{"formula": "In (indium metal)", "sg": "No. 139", "case": "body-centred tetragonal structure, in tension along [001], other stresses relaxed", "xc": "r²SCAN", "remark": "in r2SCAN the structure is unstable, or nearly so, even before it's strained", "distance between the In-In neighbours that the load stretches most (at 12.5% tensile strain) [Å]": 3.584, "distance between the In-In neighbours that the load stretches most (at 15% tensile strain) [Å]": 3.626, "distance between the In-In neighbours that the load stretches most (at 17.5% tensile strain) [Å]": 3.671, "distance between the In-In neighbours that the load stretches most (at 20% tensile strain) [Å]": 3.716, "distance between the In-In neighbours that the load stretches most (at 22.5% tensile strain) [Å]": 3.764, "distance between the In-In neighbours that the load stretches most (at 25% tensile strain) [Å]": 3.813}